r2SCAN+rVV10 predicts that the band of the Si-H stretch of SiH bonded to three Si (one mode per cell) at the reacting site before the step Si-H* + HfCl4 → Si-HfCl3* + HCl on Si(111):H with one H on every atop site (1.2 nm² supercell) has a harmonic wavenumber of 2143 cm-1, an anharmonic wavenumber (Morse estimate) of 2062 cm-1 and a harmonic wavenumber with D in place of H of 1541 cm-1.

r2SCAN+rVV10 gives the band of the bend of OH bonded to Si (mixed with the Si-O stretch of OH bonded to Si; motion of the slab's own bonds; the higher in wavenumber of 2 such; one mode per cell) at the reacting site before the step O-H* + Si(nPr)Cl3 → O-Si(nPr)Cl2* + HCl on amorphous SiO2 surface with 4.1 OH groups per nm² (1.5 nm² supercell) (remark: such values missed their lab check in r2SCAN+rVV10; one small patch, and a learned potential made the glass; less sure, as it couples to atoms that were held) a harmonic wavenumber of 868 cm-1.

r2SCAN+rVV10 predicts that the band of the N-C stretch of CH3 bonded to N (the 3rd highest in wavenumber of 3 such; 2 modes per cell) at the reacting site after the step N-H* + Hf(NEtMe)4 → N-Hf(NEtMe)3* + HNEtMe on β-Si3N4(0001) with 6.0 NH2 and 6.0 NH per nm² (1.5 nm² cell) (remark: such values missed their lab check in r2SCAN+rVV10; the product may have lower forms) has a harmonic wavenumber (intensity-weighted mean) of 1000 cm-1.